Crystal; Symmetry; Case; Method; Remark; Result
atomic O adsorbed on Mo(110) precovered with 10.7 CO per nm²; -; 1.12 nm² cell; RPBE//rev-vdW-DF2; the same calculation in rev-vdW-DF2 missed its lab check on clean surfaces; "formation energy (against H2O(g) and H2(g)) -0.33 eV; change in adsorption energy from the clean surface (positive if weaker) 1.08 eV"
oxygen vacancy (V_O) close to the interface between amorphous HfO2 and amorphous In3GaZn2O8; -; mixed Ga/Zn coordination (3 Ga, 1 Zn), 5.0 Å inside a-In3GaZn2O8 from interface 1, EF at the top of the a-In3GaZn2O8 valence band, μ set by molecular O2; HISS; "one site in one model; the defect moves or rebonds away from this site; a lower structure may be missing; not checked against measurements"; formation energy (charge +2) -3.21 eV
N on O's site in amorphous In-Ga oxide (In:Ga = 1:5); -; at an O site originally bonded to Ga at 1.84 Å, Ga at 1.90 Å, Ga at 1.98 Å, Fermi level at the conduction band minimum, against ½N2 and ½O2; DD-PBE0; "a learned potential made the glass; not checked against measurements, and a related check on crystals missed; one site in one model"; formation energy (charge +1) 5.96 eV
Ru(10-11) surface with adsorbed Ru(cyclo[CH2CHCHCHCHCH])(CO)3; -; -; optB88-vdW//rev-vdW-DF2; "the same calculation in rev-vdW-DF2 missed its lab check; some starts fell apart, so it may be short-lived"; formation energy (against Ru(s), CH4(g), H2O(g) and H2(g)) 7.67 eV
Mo(CO)2 adsorbed on Mo/N-terminated β-Mo2N(001); -; -; rev-vdW-DF2; "this method missed its lab check; the surface itself rearranges"; formation energy (against Mo(s), CH4(g), H2O(g) and H2(g)) 2.51 eV
molecular O2 trapped interstitially in an amorphous In/Ga/Zn oxide, In:Ga:Zn = 2:1:1; -; adjacent to a void, where the 0 charge state is a spin-triplet O2 molecule with one O coordinated to Zn at 2.43 Å and the other to no cation, EF at the conduction band edge, with respect to gaseous O2; HISS; "a learned potential made the glass; not checked against measurements, and a related check on crystals missed; without dispersion; one site in one model"; "formation energy (charge 0) 0.38 eV; formation energy (charge -1) -0.17 eV; formation energy (charge -2) -1.36 eV"
hydrogen interstitial close to the amorphous Al2O3/amorphous InGaZn4O7 interface; -; 2.1 Å into the amorphous InGaZn4O7 from interface 2, bonded to 1 O at charge +1, bonded to 1 O at charge -1, Fermi level at the VBM of amorphous InGaZn4O7, against H2 molecules; HISS; "one site in one model; not checked against measurements"; formation energy (charge +1) -3.14 eV
VN; P-6m2; neutral N vacancy, rich limits set by the pure elements or spontaneous vacancies, ignoring other compounds; optB86b-vdW on r2SCAN geometries; not checked against measurements; "formation energy (V-rich) 1.16 eV; formation energy (N-rich) 3.90 eV"
substitutional N at the O site in a-InGaZnO with In:Ga:Zn = 3:1:1; -; O site, d(In–O) = 2.09, 2.12, 2.15 Å in the defect-free cell, EF = E_CBM, chemical potentials from ½N2 and ½O2; DFT-r2SCAN; "a learned potential made the glass; not checked against measurements, and a related check on crystals missed; a single hole may be bound too weakly; one site in one model"; formation energy (charge 0) 4.53 eV
CHCHCHCHC adsorbate on the Si termination of TiSi(210) (axis convention b < c < a); -; -; RPBE//rev-vdW-DF2; the same calculation in rev-vdW-DF2 missed its lab check; formation energy (against CH4(g) and H2(g)) 6.99 eV
MoO(OH)Cl2 on Si-terminated tetragonal MoSi2(112); -; -; RPBE//rev-vdW-DF2; the same calculation in rev-vdW-DF2 missed its lab check; formation energy (against Mo(s), HCl(g), H2O(g) and H2(g)) -2.30 eV
PF* on Co(0001); -; -; RPBE//rev-vdW-DF2; the same calculation in rev-vdW-DF2 missed its lab check; formation energy (against HF(g), PH3(g) and H2(g)) -1.16 eV
CHCHO* on Ni(111); -; -; r2SCAN+rVV10//rev-vdW-DF2; the same calculation in rev-vdW-DF2 missed its lab check; formation energy (against CH4(g), H2O(g) and H2(g)) 2.48 eV
MoF on Si-terminated Mo3Si(110); -; -; r2SCAN+rVV10//rev-vdW-DF2; the same calculation in rev-vdW-DF2 missed its lab check; formation energy (against Mo(s), HF(g) and H2(g)) -0.48 eV
substitutional N on the O site in amorphous In-Zn-O (In:Zn = 1:3); -; former O site (4 × Zn, originally 1.92, 1.96, 1.99, 2.02 Å), EF at CB edge, vs. 1/2 N2 and 1/2 O2; DFT-r2SCAN; "a learned potential made the glass; not checked against measurements, and a related check on crystals missed; one site in one model; in a larger cell the conduction band may take its electrons"; formation energy (charge -1) 4.55 eV
molecular N2 trapped interstitially in an amorphous In/Ga/Zn oxide, In:Ga:Zn = 2:1:3; -; void-edge site that at charge 0 holds an end-on N2 molecule, distal N not bonded to a metal, proximal N 2.20 Å from Zn, Fermi energy at the conduction band bottom, N2 gas as reference; DFT-r2SCAN; "a learned potential made the glass; not checked against measurements; without dispersion; one site in one model"; formation energy (charge 0) 1.30 eV